Computed values

When the etch step (*O)3SiF + HF(g) + H2O(g) → (*O)2SiF2 + *OH + H2O(g) (HF breaking the Si-O back bond, with H2O as the proton's relay) on α-quartz SiO2(10-10) with 7.6 vicinal silanols per nm² (cell area 1.31 nm²) is calculated with r²SCAN+rVV10 (remark: not checked against measurements; a better way to the gas may need less; the reference surface relaxed to a lower form), the reaction energy of the product desorption step is 0.55 eV.